Computed values

Within r2SCAN+U, Cs3CaCu2F9 (space group C2) is found to have a number of electrons in occupied 5p states per Cs atom of 5.9, an occupied Cs 5p band center relative to the valence band maximum of -4.95 eV, a number of electrons in occupied 3d states per Cu atom of 9.1, an occupied Cu 3d band center relative to the valence band maximum of -2.52 eV, a number of electrons in occupied 2p states per F atom of 5.8 and an occupied F 2p band center relative to the valence band maximum of -1.92 eV.
Within DFT-r2SCAN, CuAu5 (space group C2/m) is found to have a number of electrons in occupied 3d states per Cu atom of 9.8, a centroid of the occupied Cu 3d PDOS (E_F = 0) of -2.33 eV, a number of electrons in occupied 5d states per Au atom of 9.8 and a centroid of the occupied Au 5d PDOS (E_F = 0) of -4.42 eV.
Within DFT-r2SCAN, tetragonal SrPdAuGa2 (space group P4/nmm, No. 129) is found to have a number of electrons in occupied 4d states per Pd atom of 9.3, a centroid of the occupied Pd 4d PDOS (E_F = 0) of -3.44 eV, a number of electrons in occupied 5d states per Au atom of 9.6, a centroid of the occupied Au 5d PDOS (E_F = 0) of -4.96 eV, a number of electrons in occupied 4s states per Ga atom of 1.4 and a centroid of the occupied Ga 4s PDOS (E_F = 0) of -6.35 eV.
Within DFT-r2SCAN, trigonal Hf4Ge2CN (space group P-3m1, No. 164) is found to have a number of electrons in occupied 2p states per C atom of 3.3, a centroid of the occupied C 2p PDOS (E_F = 0) of -3.76 eV, a number of electrons in occupied 2p states per N atom of 4.0 and a centroid of the occupied N 2p PDOS (E_F = 0) of -6.01 eV.
Within r2SCAN+rVV10, triclinic C26H18N6O12 (space group P-1, No. 2) is found to have a number of electrons in occupied 2p states per C atom of 2.6, an occupied C 2p band center relative to the valence band maximum of -4.87 eV, a number of electrons in occupied 1s states per H atom of 0.6, an occupied H 1s band center relative to the valence band maximum of -5.95 eV, a number of electrons in occupied 2p states per O atom of 4.5 and an occupied O 2p band center relative to the valence band maximum of -3.09 eV.
tetragonal SrMgGa2Al (space group I-4m2, No. 119) was studied in DFT-r2SCAN, where its number of electrons in occupied 4s states per Ga atom equals 1.2, its centroid of the occupied Ga 4s PDOS (E_F = 0) equals -6.65 eV, its number of electrons in occupied 4p states per Ga atom equals 2.9, its centroid of the occupied Ga 4p PDOS (E_F = 0) equals -2.37 eV, its number of electrons in occupied 3p states per Al atom equals 2.4 and its centroid of the occupied Al 3p PDOS (E_F = 0) equals -3.16 eV.
monoclinic HgSn2Br4 (space group Cc, No. 9) was studied in r2SCAN+rVV10, where its number of electrons in occupied 5d states per Hg atom equals 10, its occupied Hg 5d band center relative to the valence band maximum equals -5.67 eV, its number of electrons in occupied 5s states per Sn atom equals 2.0, its occupied Sn 5s band center relative to the valence band maximum equals -5.51 eV, its number of electrons in occupied 5p states per Sn atom equals 1.6 and its number of electrons in occupied 4p states per Br atom equals 5.4.
Within DFT-r2SCAN, tetragonal Mg2Pd9Sn (space group P4/mmm, No. 123) is found to have a number of electrons in occupied 4d states per Pd atom of 9.4, a centroid of the occupied Pd 4d PDOS (E_F = 0) of -2.58 eV, a number of electrons in occupied 5s states per Sn atom of 1.4, a centroid of the occupied Sn 5s PDOS (E_F = 0) of -7.48 eV, a number of electrons in occupied 5p states per Sn atom of 2.4 and a centroid of the occupied Sn 5p PDOS (E_F = 0) of -4.26 eV.
Within DFT-r2SCAN, tetragonal PbBiO2At (space group I4mm, No. 107) is found to have a number of electrons in occupied 6p states per Bi atom of 1.5, an occupied Bi 6p band center relative to the valence band maximum of -4.01 eV, a number of electrons in occupied 2p states per O atom of 4.9, an occupied O 2p band center relative to the valence band maximum of -3.24 eV, a number of electrons in occupied 6p states per At atom of 5.4 and an occupied At 6p band center relative to the valence band maximum of -1.52 eV.
tetragonal Hf5Rh4Zn (space group P4/mmm, No. 123) was studied in DFT-r2SCAN, where its number of electrons in occupied 5d states per Hf atom equals 3.0, its centroid of the occupied Hf 5d PDOS (E_F = 0) equals -3.03 eV, its number of electrons in occupied 4d states per Rh atom equals 8.3, its centroid of the occupied Rh 4d PDOS (E_F = 0) equals -3.43 eV, its number of electrons in occupied 3d states per Zn atom equals 9.9 and its centroid of the occupied Zn 3d PDOS (E_F = 0) equals -7.65 eV.
tetragonal YScAl2 (space group P4/mmm, No. 123) was studied in DFT-r2SCAN, where its number of electrons in occupied 4d states per Y atom equals 2.3, its centroid of the occupied Y 4d PDOS (E_F = 0) equals -2.13 eV, its number of electrons in occupied 3d states per Sc atom equals 1.9, its centroid of the occupied Sc 3d PDOS (E_F = 0) equals -1.89 eV, its number of electrons in occupied 3p states per Al atom equals 2.3 and its centroid of the occupied Al 3p PDOS (E_F = 0) equals -2.53 eV.
MnRu4Al3 (space group Pmmm) was studied in DFT-r2SCAN, where its number of electrons in occupied 3d states per Mn atom equals 5.5, its centroid of the occupied Mn 3d PDOS (E_F = 0) equals -2.71 eV, its number of electrons in occupied 4d states per Ru atom equals 7.5, its centroid of the occupied Ru 4d PDOS (E_F = 0) equals -2.25 eV, its number of electrons in occupied 3p states per Al atom equals 2.0 and its centroid of the occupied Al 3p PDOS (E_F = 0) equals -3.60 eV.